First-principles data

Task: estimate the r²SCAN on HSE06 geometries result for Mg$_\text{Ga}$ in wurtzite GaN (charge 0, spin 1/2, about C1 symmetry, nucleus: N with 4 Ga at 1.94 to 1.96 Å, 3.13 Å from the atom with the most spin, mean of 2 alike) (remark: may not be the lowest state of this charge; the cell is far too small for this state).
Answer: ¹⁴N nuclear quadrupole coupling constant 0.04 MHz and net spin within the atom's Voronoi cell 0.023 electrons

Task: estimate the r²SCAN on HSE06 geometries result for interstitial Ta in beta-Si3N4 (space group P63/m) (charge +2, spin 3/2, about S6 symmetry, nucleus: N with 3 Si at 1.77 to 1.79 Å and 1 Ta at 2.37 Å, 2.37 Å from the atom with the most spin, mean of 6 alike).
Answer: ¹⁴N nuclear quadrupole coupling constant -1.18 MHz and net spin within the atom's Voronoi cell 0.042 electrons

Q: What does r²SCAN on HSE06 geometries give for the Va$_\text{Al}$-Va$_\text{N}$ complex in wurtzite AlN (charge +1, spin 1/2, about C1 symmetry, nucleus: N with 3 Al at 1.79 to 1.82 Å, 3.4 Å from the atom with the most spin) (remark: the sign means little, as η is near 1)?
A: The ¹⁴N nuclear quadrupole coupling constant is -0.33 MHz.